Calculated properties

Q: What does r2SCAN give for trigonal magnesium iridium oxide (MgIr$_{2}$O$_{6}$) (space group P321, trigonal)?
A: The flat-surface solar absorptance is 56 %, the T$_{vis}$ (daylight, 10 nm thick film) is 59 %, the −Re(ε)/Im(ε) at a wavelength of 633 nm is 0.03, the spectral reflectance at 633 nm is 34 %, the imaginary part of the interband dielectric function averaged over 800–2500 nm is 23.9 and the spectrally averaged (700–1350 nm) volume-normalised absorption of a small nanosphere in water is 13.9 μm² per μm³.

Q: What does r2SCAN give for tetragonal Sc$_{2}$RhIn intermetallic (space group P4/mmm, tetragonal)?
A: The ρ$_{calc}$ is 6.52 g cm⁻³, the energy above the lowest-energy combination of other phases is 30 meV atom⁻¹, the cohesive energy per atom is 4.76 eV atom⁻¹ and the Fermi-level density of states is 0.62 per eV per atom.

Task: estimate the HSE06 result for tetragonal ZrPbTl$_{3}$Te$_{4}$I (space group P4$_{1}$, tetragonal).
Answer: calculated VBM–CBM gap 1.2 eV

Task: estimate the HSE06 with spin-orbit coupling where it matters, averaged at 300 K result for tetragonal calcium lead sulfide (Ca$_{3}$PbS$_{4}$) (space group I4/mmm, tetragonal) (carriers: both).
Answer: HSE06 mean hole effective mass m$_{h}$* 0.18 m0

Task: estimate the r²SCAN, from the Fermi surface result for rhombohedral AgZn$_{2}$Al intermetallic (space group R$\bar{3}$m, rhombohedral).
Answer: mean plasma frequency 8.20 eV

Task: estimate the HSE06 result for SrB2O4 (space group Pbcn).
Answer: calculated VBM–CBM gap 6.8 eV

Q: What does r2SCAN give for ZrAsTe (space group C2/m)?
A: The cell volume per atom is 26 Å³/atom.

Task: estimate the phonons alone in r²SCAN, at 300 K result for Ti4B2C2O (space group P-6m2).
Answer: r2SCAN electron mean free path at 300 K 11.8 nm

Task: estimate the r2SCAN result for the (201) surface plane of B20 GaPt.
Answer: E$_{vac}$ − E$_{F}$ 4.8 eV

Q: What does Meep, on r²SCAN with the gap of HSE06 give for Li5AgIn4Al2Te12 (space group I-4)?
A: The extinction ratio of the wire grid at 248 nm is 57.9 dB and the wire-grid transmittance T at λ = 248 nm is 41 %.

Q: What does a calculation of effective masses (r²SCAN on HSE06's structure, without spin-orbit coupling) give for anatase HfO2 (space group I41/amd)?
A: The energy separation between the VBM and the opposite-spin valence band edge is 0.00 eV.

Q: What does r2SCAN give for the (01-12) surface of Al3Ti4N7 (space group P3m1)?
A: The surface energy per unit area is 1.8 J m-2.